| formula | space group | system | functional | principal ¹⁷O hyperfine value (smallest in size) [MHz] | principal ¹⁷O hyperfine value (middle in size) [MHz] | principal ¹⁷O hyperfine value (largest in size) [MHz] | core-polarization part of the isotropic ¹⁷O hyperfine coupling [MHz] |
|---|---|---|---|---|---|---|---|
| wurtzite ZnO | P6₃mc | Ni-for-Zn substitution (Ni_Zn), charge +1, spin 3/2, about C3v symmetry, nucleus: O with 4 Zn at 1.95 to 1.98 Å, 4.96 Å from the atom with the most spin, mean of 6 alike | HSE06 hybrid DFT | -0.08 | -0.10 | -1.14 | 0.23 |